A Pb-for-La substitution in double perovskite MgLa$_2$GeO$_6$ (1 in 6) was studied in PBEsol+D3, where its total spin moment per cell equals 0.992 Bohr magnetons and its maximum local spin moment equals 0.204 Bohr magnetons.

A (10-10) slab of MgSc$_2$SnO$_6$ (about 9 Å thick (on the ordered crystal's own axes), with Ga for the outermost Sc) was studied in HISS, where its calculated E$_g$ (direct) equals 2.966 eV.

Within PBEsol, tetragonal NiCu$_4$Al$_5$ (P4/mmm, #123) (remark: without LO-TO splitting) is found to have a highest optical phonon frequency at Γ of 370 cm-1.

A neutral K self-interstitial in hexagonal KCuTe (P-6m2, #187) (24-atom cell, from the pure elements) was studied in r2SCAN, where its E$_f$ equals 1.74 eV.

triclinic RbNbI$_5$Cl (P1, #1) was studied in PET-OMAD-S (machine-learned potential), where its mean atomic volume equals 37.7 A^3/atom.

Within rMS-RPBEl, La substituting for Mo in MoIr3 (P63/mmc) (1 in 6) is found to have a substitution energy of 2.11 eV.

monoclinic In$_3$Ga$_4$AlAs$_8$ (Pm, #6) was studied in SCAN (remark: doubtful: it includes the strain energy of another functional's geometry), where its ΔE$_f$ equals -0.35 eV/atom.

The (100) surface plane of tetragonal Ba$_2$Bi (I4/mmm, #139) (7.8 Å film) was studied in PBEsol, where its E$_{vac}$ − E$_F$ equals 2.64 eV.

Within DD-r2SCANH, an Al-for-Ga substitution in tetragonal InGaWO$_6$ (P-42$_1$m, #113) (1 in 4) is found to have a calculated largest energy gap near the Fermi level of 3.598 eV and a calculated energy separation between the highest filled and lowest empty states of 3.598 eV.

Within PBEsol, a Sr-for-Na substitution in cubic Cs$_2$NaYbCl$_6$ (Fm-3m, #225) (1 in 4) is found to have a mean dopant-site bond length (CN = 6) of 2.763 Å.

monoclinic CuAuAg$_3$ (C2/c, #15) was studied in MACE-MPA-0 (machine-learned potential), where its B$_0$ equals 97 GPa.

Within HSE03, monoclinic Ru$_2$AlGa$_3$ (C2, #5) (remark: doubtful: it includes the strain energy of another functional's geometry) is found to have an excess enthalpy over a mechanical mixture of Fddd RuAl$_2$ and Fddd RuGa$_2$ of -5.301 meV atom⁻¹.

Within HSE03, the (10-10) surface plane of rhombohedral Ba$_2$NF (R-3m, #166) (3.4 Å film) (remark: doubtful: the gap is so narrow that the bands may be crossed or inverted) is found to have a calculated E$_g$ (direct) of 0.690 eV.

Within r2SCAN+rVV10, a sheet of Co2AsTe2 (P63/mmc) (2 layers) (remark: doubtful) is found to have a cleavage energy E$_{cl}$ of 0.41 J/m².

Within r2SCAN, a (100) slab of SrPd$_2$Sb$_2$ (about 14 Å thick, with Pt for the outermost Pd) is found to have a DOS within ~0.2 eV of E$_F$ of 0.465 states/eV per atom.

A two-dimensional structure of CoPtSe$_4$ was studied in r2SCAN+rVV10, where its E$_{vac}$ − E$_F$ equals 5.79 eV.